Simulation summary

HSE06 + SOC gives the GeSn (Sn fraction 0.03125)–SiGe (Ge fraction 0.40625) heterointerface, pseudomorphic on Si0.1875Ge0.8125(001) a conduction-band edge of Si0.59375Ge0.40625 above that of Ge0.96875Sn0.03125 of -0.366 eV, a valence-band edge of Ge0.96875Sn0.03125 above that of Si0.59375Ge0.40625 of 0.499 eV, a calculated energy gap of Ge0.96875Sn0.03125 of 0.598 eV and a calculated energy gap of Si0.59375Ge0.40625 of 0.731 eV.
HSE06 + SOC predicts that the InAlAs (In fraction 0.75)–InAsP (P fraction 0.375) heterointerface, pseudomorphic on In0.8125Ga0.1875As(001) has a conduction-band edge of InAs0.625P0.375 above that of In0.75Al0.25As of -0.158 eV, a valence-band edge of In0.75Al0.25As above that of InAs0.625P0.375 of 0.018 eV, a calculated energy gap of In0.75Al0.25As of 0.814 eV and a calculated energy gap of InAs0.625P0.375 of 0.674 eV.
a dielectric-dependent hybrid + SOC predicts that the La0.5Y0.5InO3–LaSc0.75Y0.25O3 heterointerface, pseudomorphic on SrHfO3(001) (remark: this method failed a lab check: barrier for electrons) has a conduction-band edge of LaSc0.75Y0.25O3 above that of La0.5Y0.5InO3 of 1.390 eV.
HSE06 + SOC gives the ZnSe–Hg0.5Zn0.5S0.875Te0.125 heterointerface, pseudomorphic on ZnSe(001) a conduction-band edge of Hg0.5Zn0.5S0.875Te0.125 above that of ZnSe of -1.045 eV, a valence-band edge of ZnSe above that of Hg0.5Zn0.5S0.875Te0.125 of -0.096 eV, a calculated energy gap of ZnSe of 2.323 eV and a calculated energy gap of Hg0.5Zn0.5S0.875Te0.125 of 1.182 eV.
HSE06 + SOC gives the GaAsP (P fraction 0.8125)–AlP heterointerface, pseudomorphic on GaP(001) a conduction-band edge of AlP above that of GaAs0.1875P0.8125 of -0.592 eV, a valence-band edge of GaAs0.1875P0.8125 above that of AlP of 0.754 eV, a calculated energy gap of GaAs0.1875P0.8125 of 2.042 eV and a calculated energy gap of AlP of 2.204 eV.
HSE06 + SOC gives the In0.3125Al0.5Ga0.1875As–InAlAs (In fraction 0.625) heterointerface, pseudomorphic on InP(110) a conduction-band edge of In0.625Al0.375As above that of In0.3125Al0.5Ga0.1875As of -0.105 eV, a valence-band edge of In0.3125Al0.5Ga0.1875As above that of In0.625Al0.375As of -0.055 eV, a calculated energy gap of In0.3125Al0.5Ga0.1875As of 1.322 eV and a calculated energy gap of In0.625Al0.375As of 1.162 eV.
HSE06 + SOC predicts that the GaP–AlAsP (P fraction 0.6875) heterointerface, pseudomorphic on GaP(001) has a conduction-band edge of AlAs0.3125P0.6875 above that of GaP of -0.595 eV, a valence-band edge of GaP above that of AlAs0.3125P0.6875 of 0.319 eV, a calculated energy gap of GaP of 2.218 eV and a calculated energy gap of AlAs0.3125P0.6875 of 1.942 eV.
HSE06 + SOC gives the In0.1875Ga0.8125P0.8125Sb0.1875–HgZnS (Hg fraction 0.375) heterointerface, pseudomorphic on Ge(110) (remark: this method failed a lab check: barrier for electrons) a conduction-band edge of Hg0.375Zn0.625S above that of In0.1875Ga0.8125P0.8125Sb0.1875 of -0.812 eV.
a dielectric-dependent hybrid + SOC predicts that the β-(Al0.75In0.25)2O3–β-(Al0.25Ga0.75)2O3 heterointerface, pseudomorphic on β-(Al0.75In0.25)2O3(001) has a conduction-band edge of β-(Al0.25Ga0.75)2O3 above that of β-(Al0.75In0.25)2O3 of -0.395 eV, a calculated energy gap of β-(Al0.75In0.25)2O3 of 6.105 eV and a calculated energy gap of β-(Al0.25Ga0.75)2O3 of 5.385 eV.
HSE06 + SOC predicts that the InGaN (In fraction 0.0625)–AlGaN (Al fraction 0.5625) heterointerface, pseudomorphic on GaN(0001) has a conduction-band edge of Al0.5625Ga0.4375N above that of In0.0625Ga0.9375N of 0.826 eV, a calculated energy gap of In0.0625Ga0.9375N of 2.962 eV and a calculated energy gap of Al0.5625Ga0.4375N of 4.217 eV.
a dielectric-dependent hybrid + SOC gives the β-(Al0.25Ga0.75)2O3–β-(Al0.75Ga0.25)2O3 heterointerface, pseudomorphic on β-(Al0.75Ga0.25)2O3(010) a conduction-band edge of β-(Al0.75Ga0.25)2O3 above that of β-(Al0.25Ga0.75)2O3 of 1.085 eV, a calculated energy gap of β-(Al0.25Ga0.75)2O3 of 5.739 eV and a calculated energy gap of β-(Al0.75Ga0.25)2O3 of 7.064 eV.
HSE06 + SOC predicts that the Hg0.3125Zn0.4375Cd0.25S–ZnSTe (Te fraction 0.375) heterointerface, pseudomorphic on ZnSe(001) has a conduction-band edge of ZnS0.625Te0.375 above that of Hg0.3125Zn0.4375Cd0.25S of 1.035 eV, a valence-band edge of Hg0.3125Zn0.4375Cd0.25S above that of ZnS0.625Te0.375 of -0.839 eV, a calculated energy gap of Hg0.3125Zn0.4375Cd0.25S of 1.835 eV and a calculated energy gap of ZnS0.625Te0.375 of 2.031 eV.
a dielectric-dependent hybrid + SOC gives the β-AlGaO3–β-Al1.25In0.5Ga0.25O3 heterointerface, pseudomorphic on β-Ga2O3(001) a conduction-band edge of β-Al1.25In0.5Ga0.25O3 above that of β-AlGaO3 of -0.444 eV, a calculated energy gap of β-AlGaO3 of 6.044 eV and a calculated energy gap of β-Al1.25In0.5Ga0.25O3 of 5.597 eV.
HSE06 + SOC predicts that GaAs0.8125Sb0.1875/Zn0.5625Cd0.4375S on Ge(110) (remark: this method failed a lab check: barrier for electrons) has a conduction-band edge of Zn0.5625Cd0.4375S above that of GaAs0.8125Sb0.1875 of -0.292 eV.
a dielectric-dependent hybrid + SOC predicts that the YLuO3–K0.5Na0.5NbO3 heterointerface, pseudomorphic on GdScO3(001) (remark: this method failed a lab check: barrier for electrons) has a conduction-band edge of K0.5Na0.5NbO3 above that of YLuO3 of -3.657 eV.
a dielectric-dependent hybrid + SOC gives the K0.5Ag0.5NbO3–SrTiO3 heterointerface, pseudomorphic on SrTiO3(001) (remark: this method failed a lab check: barrier for electrons) a conduction-band edge of SrTiO3 above that of K0.5Ag0.5NbO3 of 0.602 eV.
a dielectric-dependent hybrid + SOC gives β-Al0.5Ga1.5O3/β-Al1.25In0.5Ga0.25O3 on β-Al0.75Ga1.25O3(001) a conduction-band edge of β-Al1.25In0.5Ga0.25O3 above that of β-Al0.5Ga1.5O3 of 0.008 eV, a calculated energy gap of β-Al0.5Ga1.5O3 of 5.611 eV and a calculated energy gap of β-Al1.25In0.5Ga0.25O3 of 5.601 eV.
HSE06 + SOC predicts that the AlGaAs (Al fraction 0.8125)–GaAsP (P fraction 0.625) heterointerface, pseudomorphic on GaAs(001) has a conduction-band edge of GaAs0.375P0.625 above that of Al0.8125Ga0.1875As of 0.019 eV, a valence-band edge of Al0.8125Ga0.1875As above that of GaAs0.375P0.625 of -0.304 eV, a calculated energy gap of Al0.8125Ga0.1875As of 1.967 eV and a calculated energy gap of GaAs0.375P0.625 of 1.682 eV.
HSE06 + SOC gives the In0.625Al0.0625Ga0.3125As0.625P0.375–InP heterointerface, pseudomorphic on InP(001) a conduction-band edge of InP above that of In0.625Al0.0625Ga0.3125As0.625P0.375 of 0.147 eV, a valence-band edge of In0.625Al0.0625Ga0.3125As0.625P0.375 above that of InP of 0.284 eV, a calculated energy gap of In0.625Al0.0625Ga0.3125As0.625P0.375 of 0.953 eV and a calculated energy gap of InP of 1.384 eV.
a dielectric-dependent hybrid + SOC predicts that the Ca0.5Pb0.5SnO3–Ba0.5Pb0.5TiO3 heterointerface, pseudomorphic on SrTiO3(001) (remark: this method failed a lab check: barrier for electrons) has a conduction-band edge of Ba0.5Pb0.5TiO3 above that of Ca0.5Pb0.5SnO3 of -0.868 eV.
HSE06 + SOC gives In0.125Al0.1875Ga0.6875Sb/InAs on InAs(001) a conduction-band edge of InAs above that of In0.125Al0.1875Ga0.6875Sb of -1.007 eV, a valence-band edge of In0.125Al0.1875Ga0.6875Sb above that of InAs of 0.574 eV, a calculated energy gap of In0.125Al0.1875Ga0.6875Sb of 0.732 eV and a calculated energy gap of InAs of 0.300 eV.
HSE06 + SOC predicts that In0.5Ga0.5As0.0625P0.9375/Zn0.6875Cd0.3125S0.625Se0.375 on Ge(110) (remark: this method failed a lab check: barrier for electrons) has a conduction-band edge of Zn0.6875Cd0.3125S0.625Se0.375 above that of In0.5Ga0.5As0.0625P0.9375 of -0.302 eV.
HSE06 + SOC gives the Hg0.3125Mg0.6875S0.0625Se0.9375–CdMgS (Cd fraction 0.4375) heterointerface, pseudomorphic on InP(001) a conduction-band edge of Cd0.4375Mg0.5625S above that of Hg0.3125Mg0.6875S0.0625Se0.9375 of 0.492 eV, a valence-band edge of Hg0.3125Mg0.6875S0.0625Se0.9375 above that of Cd0.4375Mg0.5625S of 0.732 eV, a calculated energy gap of Hg0.3125Mg0.6875S0.0625Se0.9375 of 1.913 eV and a calculated energy gap of Cd0.4375Mg0.5625S of 3.137 eV.
HSE06 + SOC gives the MgSSe (Se fraction 0.3125)–AlGaAs (Al fraction 0.4375) heterointerface, pseudomorphic on Ge(110) (remark: this method failed a lab check: barrier for electrons) a conduction-band edge of Al0.4375Ga0.5625As above that of MgS0.6875Se0.3125 of 0.073 eV.